Calculated properties

Formula	Symmetry	Theory	Result	experiment
RbSrCuC4	R3m	DFT-r2SCAN	volumetric mass density 2.46 g/cm^3; energy above the convex hull of competing phases 329 meV atom⁻¹; cohesive energy 5.02 eV atom⁻¹	-
monoclinic HgB<sub>2</sub>O<sub>3</sub>F<sub>2</sub>	Cm	r²SCAN+rVV10	calculated E<sub>g</sub> (direct) 2.94 eV	-
Mn3Co3Ge2S	P-62m	DFT-PBE	volume per atom 12.3 Å3/atom	-
orthorhombic MoFeKO<sub>5</sub>	Ima2	r²SCAN+U	volume per atom 16.4 Å3/atom	-
tetragonal CdLa<sub>2</sub>O<sub>4</sub>	I-42d	a learned potential, on a structure that the potential relaxed and DFT didn't	equilibrium volume V<sub>0</sub> from ML force field relaxation only (no DFT relaxation) 14.75 Å3/atom; MLFF formation energy E<sub>form</sub> of the MLFF-optimised structure without DFT re-optimisation -2.961 eV atom⁻¹; ML-potential decomposition energy (negative if stable, structure relaxed by the potential and not by DFT) 91 meV atom⁻¹	-
triclinic CoTiO<sub>5</sub>H<sub>3</sub>	P1	r²SCAN+rVV10	volumetric mass density 3.76 g/cm^3; energy above the convex hull of competing phases 65 meV atom⁻¹; cohesive energy 4.90 eV atom⁻¹	-
hexagonal LuTlO<sub>2</sub>	P6<sub>3</sub>/mmc	DFT-PBE	calculated band gap 1.15 eV	-
orthorhombic BaB<sub>2</sub>O<sub>4</sub>	P2<sub>1</sub>2<sub>1</sub>2<sub>1</sub>	DFT-r2SCAN	volumetric mass density 4.35 g/cm^3; energy above the convex hull of competing phases 62 meV atom⁻¹; cohesive energy 6.52 eV atom⁻¹	BaB2O4 (R3c): density 3.751 g/cm³ (single crystal, X-ray density, X-ray diffraction)
rhombohedral OsCsCl<sub>6</sub>	R-3	DFT-HSE06	magnetization M 0.00 μB per atom	-
rhombohedral RuLa<sub>2</sub>LiO<sub>6</sub>	R-3	DFT-r2SCAN	magnetization M 0.00 μB per atom	-
orthorhombic Ta<sub>2</sub>BaSe<sub>4</sub>	Cmm2	DFT-r2SCAN	calculated band gap 0.59 eV	-
tetragonal Na<sub>4</sub>SiS<sub>4</sub>	P-42<sub>1</sub>c	r²SCAN+rVV10	volumetric mass density 2.12 g/cm^3; energy above the convex hull of competing phases -43 meV atom⁻¹; cohesive energy 3.67 eV atom⁻¹	-
hexagonal ZnCoCe	P-62m	DFT-PBE	enthalpy of formation -0.26 eV atom⁻¹	-
monoclinic MnCuO<sub>4</sub>	C2/c	DFT-r2SCAN	volume per atom 14.1 Å3/atom	-
tetragonal HfBeRb<sub>2</sub>O<sub>4</sub>	I-4	r²SCAN+rVV10	enthalpy of formation -2.71 eV atom⁻¹	-
orthorhombic CuCaO<sub>2</sub>Br	Cmcm	r²SCANh	magnetization M 0.00 μB per atom	-